- Ti<sub>2</sub>SiGe<sub>3</sub> [No. 5]: r2SCAN formation enthalpy -0.41 eV/atom